DFT results

Calculations on a Si-for-As substitution (Si_As) (site 2 of 4) in Ga₈N₃As₄Sb [P3m1] (x_Si = 25%) with DFT (PBEsol) yield a density of electronic states g(E) within roughly 0.4 eV on either side of the Fermi level of 0.176 states/eV per atom.